Q: What does DFT (PBEsol) give for Mo2MnSi (Fm-3m) (remark: not the ground state)?
A: The mean density of states in a window of roughly ±0.2 eV centred on EF is 1.040 states/eV per atom, the average Fermi velocity is 3.288 10⁵ m/s, the electron spin polarization in an energy window around EF is 40.08 % and the maximum site-projected spin moment is 1.850 μ_B.

Q: What does DFT (PBEsol) give for VAlO3 (R32)?
A: The net magnetic moment μ is 0.4 μB per atom.